First-principles data

TaCuZn2, (110) film, about 8 Å thick, with Ni for the outermost Cu
functional: PBEsol
density of states within about 0.2 eV of the Fermi level: 0.531 states/eV per atom

HfTi4C2N3 in I4mm, (110) surface, 8.6 Å film
functional: r2SCAN+D3(BJ)-ATM
surface energy: 1.78 J/m²

Zr5RuFe4 in P4/mmm
functional: MACE-MPA-0 (machine-learned potential)
bulk modulus: 139 GPa

Ta3Mo in P4/nmm, #129
functional: PBEsol
volume: 16.9 Å³ per atom

CuInHfO4 in Pmc21
functional: AM05
density of states within about 0.4 eV of the Fermi level: 0.213 states/eV per atom

BaSrMgTaO6 in F-43m, #216, neutral oxygen vacancy, calculated in a cell of 40 atoms
functional: r2SCAN
density of states within about 0.4 eV of the Fermi level: 0.540 states/eV per atom

Na2AuCoO4 in Amm2, #38, (010) surface, 3.6 Å thick layer
functional: r2SCAN
remark: not the ground state
ionization potential: 4.35 eV

copper germanium selenide in Cmc21, #36, (110) surface, 11.7 Å thick layer
functional: OFR2
electron affinity: 4.32 eV

ordered ZrZnGa0.5Al0.5 in P-6m2, #187
functional: r2SCAN-L
density of states within about 0.2 eV of the Fermi level: 0.373 states/eV per atom

Zr5Sb3P in P63/mcm, #193, neutral antimony vacancy, 36 atoms per supercell, pure elements as reference
functional: LDA
remark: doubtful: it includes the strain energy of another functional's geometry
defect formation energy: 3.60 eV

Tl2TiO3 in Pnma, (100) surface, 6.3 Å film
functional: PBEsol
electron affinity: 2.52 eV

LaRhSi in P213, #198, gallium substituting for silicon, on 1 of 8 sublattice sites
functional: r2SCAN
lattice constant a: 6.411 Å
mean distance from the doped site to its 3 nearest neighbours: 2.432 Å
change in volume per atom: 0.885 %

RuNi2Al3 in P-3m1, #164, neutral nickel vacancy, 36 atoms per supercell, pure elements as reference
functional: MS-PBEl
remark: doubtful: it includes the strain energy of another functional's geometry
defect formation energy: 1.29 eV

IrCo10Ni3 in P3m1, #156
functional: PBEsol
energy of formation: 0.04 eV per atom

Ga3SiCN3 in Pm, #6, oxygen substituting for nitrogen (site 3 of 3), on 1 of 12 sublattice sites
functional: HSE06
computed widest gap near the Fermi level: 3.239 eV
computed gap between filled and empty levels: 0.000 eV

Nb3Mo3Si2 in R32, #155
functional: r2SCAN
lattice constant a: 7.047 Å
lattice constant c: 8.646 Å
density: 8.342 g/cm³
mean distance to the nearest neighbour: 2.565 Å
mean distance from Nb to its 14 nearest neighbours: 2.899 Å

Ag2CO3 in P21/m, Si substituting for C, 1 in 6
functional: r2SCAN
lattice constant a: 3.172 Å
lattice constant b: 9.814 Å
lattice constant c: 4.905 Å
mean distance from the doped site to its 3 nearest neighbours: 1.608 Å
change in volume per atom: 1.581 %

PbTe2 in I4/mcm, #140, (100) surface, 10.3 Å thick layer
functional: r2SCAN
electron affinity: 4.73 eV

Ti2TaSn in P42/mmc, #131, neutral tin vacancy, calculated in a cell of 32 atoms
functional: PBEsol
density of states within about 0.4 eV of the Fermi level: 1.438 states/eV per atom

Co2AgCu3 in P3m1, #156
functional: PET-OMat-S (machine-learned potential)
bulk modulus: 142 GPa

LaOBr, (101) film, about 14 Å thick, with Sb for the outermost La
functional: r2SCAN
ionization potential: 6.10 eV

IrNi3Si4 in R3, Mn substituting for Ni, 1 in 12
functional: N12
remark: doubtful: it includes the strain energy of another functional's geometry
substitution energy: -0.66 eV

LaPtGa2 in Cmcm, (001) surface, 8.6 Å film
functional: optB88-vdW
density of states within about 0.2 eV of the Fermi level: 0.951 states/eV per atom

YZr2Ga9 in P4/mmm, Ta substituting for Zr, 1 in 4
functional: r2SCAN+D3(BJ)
density of states within about 0.4 eV of the Fermi level: 0.366 states/eV per atom